Calculated properties

Task: estimate the BLYP+SOC result for PuRhGa (P-62m) (remark: not the ground state).
Answer: magnetic moment per atom 1.50 μ_B/atom

Q: What does HSE give for VNi2S6 (C2/m)?
A: The magnetic moment per atom is 0.11 μ_B/atom.

Q: What does GGA-PBEsol give for C8H5NiS5 (P2_1) (P = 3 GPa)?
A: The magnetic moment per atom is 0.05 μ_B/atom.

Q: What does HSEsol give for zircon-type GdVO4?
A: The magnetic moment per atom is 1.17 μ_B/atom.

Task: estimate the optB88-vdW result for MnCo2Pt9 (P4/mmm).
Answer: magnetic moment per atom 0.80 μ_B/atom

Task: estimate the r²SCAN result for V4CrCo3 (P4/mmm).
Answer: magnetic moment per atom 0.63 μ_B/atom

Task: estimate the r²SCAN result for FeCoPt2Ni2 (P-6m2) (P = 6 GPa).
Answer: magnetic moment per atom 1.21 μ_B/atom

Task: estimate the r²SCAN result for Ta5Fe (Cmmm) (spins alternating (010) planes).
Answer: magnetic moment per atom 0.00 μ_B/atom